{"formula": "4H-SiC", "case": "(C_i + B_C) complex, 4H polytype, charge 0, spin 1/2, on the quasi-cubic site of C, about Cs symmetry, nucleus: C with 4 Si at 1.85 to 1.89 Å, 2.8 Å from the atom with the most spin, mean of 2 alike", "xc": "HSE", "remark": "this charge is never the stable one", "smallest-magnitude principal component of the carbon-13 HFC tensor [MHz]": 16.9, "principal ¹³C hyperfine coupling constant of intermediate magnitude [MHz]": 17.1, "¹³C hyperfine principal value Azz (largest in magnitude) [MHz]": 22.4, "core-polarization correction to the ¹³C Fermi-contact hyperfine coupling [MHz]": -1.18}